Task: estimate the r²SCAN+rVV10 result for I4/mmm Sr2ZnN2 (001) with a Pm-3m SrTl (110) overlayer.
Answer: smallest cross-interface atomic separation 2.63 Å and potential step due to the interface dipole 2.11 eV

Task: estimate the r²SCAN+rVV10 result for Fm-3m Pt(110) on Pm-3m Pd3Sn(110), fit 3.
Answer: work of separation 4.32 J/m2, smallest cross-interface atomic separation 2.73 Å and Φ(film) − Φ(substrate) 1.10 eV